First-principles data

[r²SCAN] diffusion of the pair of substitutional W and a vacancy on Si sites along the (112)[1-10] symmetric tilt grain boundary in C11b MoSi2 (remark: not checked against measurements; the defect's lowest form includes an antisite, and might come apart): segregation energy relative to the same defect in bulk MoSi₂ (negative = favourable) = -2.58 eV